YMg2Pd5 in I4/mmm / DFT-r2SCAN / formation enthalpy -0.8 eV/atom
BaIBr in Pnma / r2SCAN+rVV10 / VB1–VB2 splitting 0.07 eV
C14H13Cl2NO3 in P-1 / r2SCAN+rVV10 / CBM effective mass 15.00 m_e
NiRu2Ir3 in C2/m / DFT-r2SCAN / shortest Ni–Ru bond length 2.64 Å / minimum Ir–Ir interatomic distance 2.65 Å
Ba2Ca3Ag4 in P21/c / DFT-r2SCAN / Ba 5p electron count per atom (filled states) 6.0 / occupied Ba 5p band center relative to the Fermi level -14.33 eV / Ag 4d electron count per atom (filled states) 9.9 / occupied Ag 4d band center relative to the Fermi level -5.03 eV
FrPdF5 in Imma / DFT-r2SCAN / CBM effective mass 1.50 m_e
Y4In3Al in P4/mmm / DFT-r2SCAN / hyperbolic bandwidth 0.00 eV / mean interband ε″ (800–2500 nm) 30
Sr8PtSi2O14 in C2 / DFT-r2SCAN / elastic stiffness constant C46 4.3 GPa
Y3Ni2Ge3 in Cmcm / DFT-r2SCAN (remark: metallic, and in good metals electrons carry most of the heat) / electronic part of the thermal conductivity at 300 K derived from the electrical resistivity via the W–F law 16 W m-1 K-1 / K/G 1.53 / vl 5.38 km s⁻¹ / transverse speed of sound 3.18 km s⁻¹ / mean sound velocity vm 3.52 km s⁻¹ / characteristic Debye temperature Θ 393 K / minimum phonon thermal conductivity 0.92 W m-1 K-1
Sc4Sb3P in Cmmm / DFT-HSE06 / calculated Eg (with SOC) 0.00 eV
Ca2InBiSb in P21/m / r2SCAN+rVV10 / density of states at the Fermi level 0.18 per eV per atom
Cs2SeI4 in I4/mmm / r2SCAN+rVV10 / VB1–VB2 splitting 0.22 eV
Hf3Fe2In3 in P-62m / DFT-r2SCAN / indium electric field gradient (Vzz) -9.71 ×10²¹ V/m² / electric field gradient asymmetry η at the indium nucleus 0.64 / modulus of the indium nuclear quadrupole coupling e²Qq/h 181 MHz / highest-frequency In NQR line 29.2 MHz
Sc5AsTe5 in C2/m / DFT-HSE06 / calculated energy band gap 0.0 eV
La2OsO5 in I4/m / DFT-r2SCAN / absolute value of the spin moment μS at the Os site (SOC included) 0.51 Bohr magnetons
K3VO2S2 in P21/c / DFT-r2SCAN / calculated energy band gap 2.6 eV
Ti2Nb2C3 in C2/m / DFT-r2SCAN / imaginary part of the interband dielectric function at 3 eV 14 / imaginary part of the interband dielectric function at 5 eV 11
ZrVW in Imma / DFT-r2SCAN / imaginary part of the interband dielectric function at 0.5 eV 89 / imaginary part of the interband dielectric function at 0.75 eV 54 / imaginary part of the interband dielectric function at 1 eV 37 / imaginary part of the interband dielectric function at 1.25 eV 34 / imaginary part of the interband dielectric function at 1.5 eV 33 / imaginary part of the interband dielectric function at 2 eV 37
Hf4V2Ga3C3 in C2/c / DFT-r2SCAN / Hf-5d N(EF) per eV per Hf atom 0.43 / V-3d N(EF) per eV per V atom 1.02 / Ga-4s N(EF) per eV per Ga atom 0.014 / Ga-4p N(EF) per eV per Ga atom 0.13 / C-2p N(EF) per eV per C atom 0.041
Nb3VSe8 in R-3m / r2SCAN+rVV10 / niobium electric field gradient (Vzz) -7.39 ×10²¹ V/m² / electric field gradient asymmetry η at the niobium nucleus 0.06 / modulus of the niobium nuclear quadrupole coupling e²Qq/h 57.2 MHz / highest-frequency Nb NQR line 9.53 MHz / vanadium electric field gradient (Vzz) -3.64 ×10²¹ V/m² / electric field gradient asymmetry η at the vanadium nucleus 0.14
InTaS2 in P63/mmc / r2SCAN+rVV10 / Bader partial charge averaged over In sites 0.47 e / Bader partial charge averaged over Ta sites 1.70 e / Bader partial charge averaged over S sites -1.08 e
CuGa5 in P21/m / DFT-r2SCAN / formation enthalpy 0.0 eV/atom
α-Hg3S2Cl2 / DFT-HSE06 / calculated energy band gap 3.1 eV [measured: band gap 2.56 eV (indirect)]
La2CrGa6 in Fm-3m / DFT-r2SCAN / calculated energy band gap 0.0 eV